DFT results

| formula | symmetry | theory | valence-band spin splitting Δv [meV] | valence-band spin-splitting strength αv [eV Å] | spin-orbit-induced spin splitting in the conduction band [meV] | conduction-band spin-splitting coefficient α [eV Å] |
|---|---|---|---|---|---|---|
| copper zinc tin sulfide (Cu2ZnSnS4) | P-42c | r2SCAN + spin-orbit coupling | 0.00 | 0.05 | 0.00 | 0.08 |